Simulation summary

Within DFT-PBEsol, W_5 cluster on the clean Ta-terminated θ-TaN(0001) surface (lowest in energy among the heaped or upright isomers) is found to have a shortest W-W distance within the cluster of 2.39 Å, a shortest distance to a surface Ta atom of 2.55 Å, a net Bader charge on the cluster of -1.13 e, a net Hirshfeld spin moment on the cluster of 0.0 μB and an adhesion energy against the free cluster frozen in this shape (positive if bound) of 17.81 eV.
W_3 on Si(111):CH$_3$, one CH$_3$ per outermost Si atom (lowest in energy among the flat-lying isomers) was studied in r2SCAN+rVV10 (remark: may include a change of the surface itself; the flat form isn't level), where its shortest W-W distance within the cluster equals 2.24 Å, its shortest distance to a surface H atom equals 2.26 Å, its net Bader charge on the cluster equals 0.07 e, its net Hirshfeld spin moment on the cluster equals 0.0 μB and its adhesion energy against the free cluster frozen in this shape (positive if bound) equals 0.72 eV.
Within r2SCAN+rVV10, a 6-atom W cluster on α-cristobalite SiO2(101) with 4.9 NH2 per nm² (lowest heaped or upright form) (remark: may include a change of the surface itself; the program warned about an electronic state; the surface is metastable, as it has a lower form) is found to have a shortest W-W distance within the cluster of 2.38 Å, a shortest distance to a surface N atom of 2.30 Å, a net Bader charge on the cluster of 0.02 e, a net Hirshfeld spin moment on the cluster of 1.8 μB and an adhesion energy against the free cluster frozen in this shape (positive if bound) of 3.85 eV.
Within r2SCAN+rVV10, a 3-atom W cluster on the bare GaN(10$\bar{1}$0) surface (lowest in energy among the flat-lying isomers) is found to have a shortest W-W distance within the cluster of 2.34 Å, a shortest distance to a surface N atom of 2.00 Å, a net Bader charge on the cluster of 0.91 e, a net Hirshfeld spin moment on the cluster of 1.7 μB and an adhesion energy against the free cluster frozen in this shape (positive if bound) of 7.68 eV.
a 3-atom W cluster on the bare MgO(100) surface (lowest in energy among the flat-lying isomers) was studied in r2SCAN+rVV10 (remark: a lower structure may have been missed; the flat form isn't level), where its shortest W-W distance within the cluster equals 2.30 Å, its shortest distance to a surface O atom equals 2.12 Å, its net Bader charge on the cluster equals -0.21 e, its net Hirshfeld spin moment on the cluster equals 1.6 μB and its adhesion energy against the free cluster frozen in this shape (positive if bound) equals 3.32 eV.
Within r2SCAN+rVV10, a 5-atom W cluster on Pt(111) (lowest flat-lying form) (remark: the program warned about an electronic state) is found to have a shortest W-W distance within the cluster of 2.48 Å, a shortest distance to a surface Pt atom of 2.51 Å, a net Bader charge on the cluster of 2.87 e, a net Hirshfeld spin moment on the cluster of 0.5 μB and an adhesion energy against the free cluster frozen in this shape (positive if bound) of 19.26 eV.
a 3-atom W cluster on monolayer MoTe2 (lowest heaped or upright form) was studied in r2SCAN+rVV10, where its shortest W-W distance within the cluster equals 2.29 Å, its shortest distance to a surface Te atom equals 2.82 Å, its net Bader charge on the cluster equals 0.59 e, its net Hirshfeld spin moment on the cluster equals 0.5 μB and its adhesion energy against the free cluster frozen in this shape (positive if bound) equals 2.96 eV.
Within r2SCAN+rVV10, a 3-atom W cluster on monolayer WSe2 (lowest heaped or upright form) is found to have a shortest W-W distance within the cluster of 2.20 Å, a shortest distance to a surface Se atom of 2.49 Å, a net Bader charge on the cluster of 0.71 e, a net Hirshfeld spin moment on the cluster of 1.2 μB and an adhesion energy against the free cluster frozen in this shape (positive if bound) of 2.65 eV.
W_2 on monolayer h-BN (lowest in energy among the flat-lying isomers) was studied in r2SCAN+rVV10 (remark: the flat form isn't level), where its shortest W-W distance within the cluster equals 2.12 Å, its shortest distance to a surface N atom equals 2.41 Å, its net Bader charge on the cluster equals 0.13 e, its net Hirshfeld spin moment on the cluster equals 0.2 μB and its adhesion energy against the free cluster frozen in this shape (positive if bound) equals 0.74 eV.
Within r2SCAN+rVV10, a 4-atom W cluster on the bare TaC(100) surface (lowest in energy among the heaped or upright isomers) is found to have a shortest W-W distance within the cluster of 2.45 Å, a shortest distance to a surface C atom of 2.01 Å, a net Bader charge on the cluster of 0.51 e, a net Hirshfeld spin moment on the cluster of 0.3 μB and an adhesion energy against the free cluster frozen in this shape (positive if bound) of 10.27 eV.
W4 cluster on W(110) (lowest in energy among the heaped or upright isomers) was studied in r2SCAN+rVV10, where its shortest W-W distance within the cluster equals 2.38 Å, its shortest distance to a surface W atom equals 2.52 Å, its net Bader charge on the cluster equals 0.01 e, its net Hirshfeld spin moment on the cluster equals 0.0 μB and its adhesion energy against the free cluster frozen in this shape (positive if bound) equals 15.62 eV.
4-atom W cluster on the Cu(100) surface (lowest in energy among the heaped or upright isomers) was studied in r2SCAN+rVV10, where its shortest W-W distance within the cluster equals 2.43 Å, its shortest distance to a surface Cu atom equals 2.46 Å, its net Bader charge on the cluster equals 0.92 e, its net Hirshfeld spin moment on the cluster equals 0.5 μB and its adhesion energy against the free cluster frozen in this shape (positive if bound) equals 9.48 eV.
Within r2SCAN+rVV10, W4 cluster on freestanding monolayer MoS$_2$ with one in 16 top S atoms missing (lowest in energy among the heaped or upright isomers) is found to have a shortest W-W distance within the cluster of 2.39 Å, a shortest distance to a surface S atom of 2.42 Å, a net Bader charge on the cluster of 1.44 e, a net Hirshfeld spin moment on the cluster of 0.0 μB and an adhesion energy against the free cluster frozen in this shape (positive if bound) of 8.14 eV.
Within r2SCAN+rVV10, a cluster of 6 W atoms on bare CoSi$_2$(111) ending in Si-Co-Si (lowest in energy among the heaped or upright isomers) is found to have a shortest W-W distance within the cluster of 2.46 Å, a shortest distance to a surface Si atom of 2.47 Å, a net Bader charge on the cluster of 1.64 e, a net Hirshfeld spin moment on the cluster of 0.0 μB and an adhesion energy against the free cluster frozen in this shape (positive if bound) of 20.44 eV.
Within r2SCAN+rVV10, 4-atom W cluster on the Mo(110) surface (lowest in energy among the flat-lying isomers) is found to have a shortest W-W distance within the cluster of 2.55 Å, a shortest distance to a surface Mo atom of 2.51 Å, a net Bader charge on the cluster of -0.49 e, a net Hirshfeld spin moment on the cluster of 0.0 μB and an adhesion energy against the free cluster frozen in this shape (positive if bound) of 16.87 eV.
Within r2SCAN+rVV10, W_4 on F-terminated TiN(111), F filling every site of the next N layer (lowest in energy among the heaped or upright isomers) (remark: a lower structure may have been missed; an idealized termination) is found to have a shortest W-W distance within the cluster of 2.29 Å, a shortest distance to a surface F atom of 2.25 Å, a net Bader charge on the cluster of 0.93 e, a net Hirshfeld spin moment on the cluster of 1.0 μB and an adhesion energy against the free cluster frozen in this shape (positive if bound) of 1.64 eV.
Within DFT-PBEsol, 4-atom W cluster on the Rh(111) surface (lowest in energy among the heaped or upright isomers) is found to have a shortest W-W distance within the cluster of 2.45 Å, a shortest distance to a surface Rh atom of 2.44 Å, a net Bader charge on the cluster of 1.70 e, a net Hirshfeld spin moment on the cluster of 0.0 μB and an adhesion energy against the free cluster frozen in this shape (positive if bound) of 14.32 eV.
Within r2SCAN+rVV10, W_3/β-Si$_3$N$_4$(10$\bar{1}$0) with surface NH$_2$ and NH densities of 4.5 and 4.5 nm⁻², respectively (lowest in energy among the flat-lying isomers) (remark: the flat form isn't level) is found to have a shortest W-W distance within the cluster of 2.31 Å, a shortest distance to a surface N atom of 2.25 Å, a net Bader charge on the cluster of 0.16 e, a net Hirshfeld spin moment on the cluster of 1.6 μB and an adhesion energy against the free cluster frozen in this shape (positive if bound) of 2.94 eV.
the W_5 cluster on the clean wurtzite ZnO(10$\bar{1}$0) surface (lowest in energy among the flat-lying isomers) was studied in r2SCAN+rVV10 (remark: the flat form isn't level), where its shortest W-W distance within the cluster equals 2.37 Å, its shortest distance to a surface O atom equals 1.90 Å, its net Bader charge on the cluster equals 1.92 e, its net Hirshfeld spin moment on the cluster equals 1.5 μB and its adhesion energy against the free cluster frozen in this shape (positive if bound) equals 11.79 eV.
Within r2SCAN+rVV10, a 3-atom W cluster on bare α-MoO3(010) (lowest heaped or upright form) (remark: may include a change of the surface itself; an atom lies within the surface) is found to have a shortest W-W distance within the cluster of 2.52 Å, a shortest distance to a surface O atom of 1.87 Å, a net Bader charge on the cluster of 4.13 e, a net Hirshfeld spin moment on the cluster of 0.1 μB and an adhesion energy against the free cluster frozen in this shape (positive if bound) of 13.80 eV.
a cluster of 4 tungsten atoms on an octahedrally coordinated (1T) HfS$_2$ monolayer (lowest in energy among the heaped or upright isomers) was studied in r2SCAN+rVV10, where its shortest W-W distance within the cluster equals 2.40 Å, its shortest distance to a surface S atom equals 2.39 Å, its net Bader charge on the cluster equals 1.88 e, its net Hirshfeld spin moment on the cluster equals 0.0 μB and its adhesion energy against the free cluster frozen in this shape (positive if bound) equals 8.87 eV.
Within r2SCAN+rVV10, a 4-atom W cluster on the bare AlN(10$\bar{1}$0) surface (lowest in energy among the flat-lying isomers) is found to have a shortest W-W distance within the cluster of 2.38 Å, a shortest distance to a surface N atom of 2.02 Å, a net Bader charge on the cluster of -0.33 e, a net Hirshfeld spin moment on the cluster of 0.3 μB and an adhesion energy against the free cluster frozen in this shape (positive if bound) of 8.54 eV.
a 6-atom W cluster on Ru(0001) (lowest heaped or upright form) was studied in r2SCAN+rVV10, where its shortest W-W distance within the cluster equals 2.43 Å, its shortest distance to a surface Ru atom equals 2.37 Å, its net Bader charge on the cluster equals 1.73 e, its net Hirshfeld spin moment on the cluster equals 0.0 μB and its adhesion energy against the free cluster frozen in this shape (positive if bound) equals 21.18 eV.
5-atom W cluster on the Ir(111) surface (lowest in energy among the flat-lying isomers) was studied in r2SCAN+rVV10, where its shortest W-W distance within the cluster equals 2.51 Å, its shortest distance to a surface Ir atom equals 2.49 Å, its net Bader charge on the cluster equals 2.52 e, its net Hirshfeld spin moment on the cluster equals 0.6 μB and its adhesion energy against the free cluster frozen in this shape (positive if bound) equals 20.75 eV.
Within r2SCAN+rVV10, a 3-atom W cluster on Al(111) (lowest flat-lying form) is found to have a shortest W-W distance within the cluster of 2.42 Å, a shortest distance to a surface Al atom of 2.59 Å, a net Bader charge on the cluster of -3.93 e, a net Hirshfeld spin moment on the cluster of 0.4 μB and an adhesion energy against the free cluster frozen in this shape (positive if bound) of 9.02 eV.